DFT results

[r2SCAN] Al4Hf2ZrC6 [R-3m], neutral zirconium vacancy, 52-atom cell, from the pure elements: formation energy = 9.83 eV
[r2SCAN] Ni8ZnSi2 [Immm]: a = 3.667 Å, unit-cell parameter b = 6.226 Å, unit cell dimension c = 10.58 Å, density = 8.127 g/cm3, mean nearest-neighbour (NN) spacing = 2.350 Å, min. internuclear distance = 2.310 Å
[HSE06] Sn2OFBr [Cmme], (110) surface, 5.1 Å film: surface energy = 0.07 J/m^2
[GW (G0W0 from HSE06)] HfZrO4 [I41md], neutral Hf vacancy, 24-atom cell (remark: doubtful): theoretical largest eigenvalue gap in the neighborhood of the Fermi level = 2.717 eV
[r2SCAN+SOC] In5Al [Cmmm], neutral aluminum vacancy, 36-atom cell: N(E) within ~0.4 eV of EF = 0.438 states/eV per atom
[LDA] UPd2Si2 [Fmmm], Pt substituting for Pd, 1 in 12: N(E) within ~0.4 eV of EF = 1.557 states/eV per atom, cell spin magnetic moment = 0.000 μB, largest on-site spin moment = 1.805 μB
[MACE-MPA-0 (machine-learned potential)] CsGdMnSe3 [Cmcm], neutral selenium vacancy (next to 2 Mn), 36-atom cell, from the pure elements (remark: not the ground state): formation energy = 3.51 eV
[HSE06] MnRhCoSi [F-43m], (110) surface, 8.1 Å film: theoretical electronic band gap = 0.00 eV